Within HSE06-D3(BJ)//r²SCAN+rVV10, the reaction Zr* + 4 F* + 4 CH3OH(g) → Zr vacancy + Zr(OCH3)4(g) + 4 HF(g) at a top Zr atom (originally bonded to 6 F) on β-ZrF4(100) (1.54 nm² cell) (remark: r2SCAN+rVV10 missed its lab check on which materials etch) is found to have a ΔE_overall per atom removed of 4.83 eV.
Within rev-vdW-DF2, IrF adsorbed on Ir(111) precovered with 3.9 C per nm² (1.03 nm² cell) (remark: this method missed its lab check on clean surfaces; the search may have missed a lower arrangement of the layer) is found to have a formation energy (reference species: Ir(s), HF(g), H₂(g)) of 0.64 eV and a ΔΔE_ads vs. clean surface (positive = weaker binding) of -0.06 eV.
Within optB88-vdW//rev-vdW-DF2, the reaction 14 CuAl2(s) + Cu(P(CH3)3)(acac)(g) → 2/3 Al2O3(s) + 8/3 Al4C3(s) + 15 CuAl(s) + AlP(s) + 8 H2(g) (acac: acetylacetonate) (remark: this method missed its lab check, putting depositions too far uphill) is found to have a ΔEel for the reaction of -11.58 eV, a ΔG at 200 °C with each gas at 1 bar of -15.81 eV, a ΔG at 300 °C with each gas at 1 bar of -16.31 eV and a ΔG at 400 °C with each gas at 1 bar of -16.83 eV.
The reaction [C6H13S]* + HfCl4 → Cl* + [C6H13S]HfCl3 at a full inhibitor layer of hexanethiol (bound by HexSH + OH* → C6H13S* + H2O; 4.2 per nm²) on amorphous HfO2 with 6.7 OH per nm² (1.19 nm² cell, gas at 10 Pa) was studied in transition-state theory on rev-vdW-DF2//r²SCAN+rVV10 (remark: not checked against measurements; from a constrained structure, not a true saddle; in the adsorbed product the ligand only bridges to the surface; one patch of a glass that a learned potential made; other bonds change too; the top may be a constrained point on the way into the layer; with estimated vibrations), where its log10 of the backward rate constant (s⁻¹) at 250 °C equals 7.1.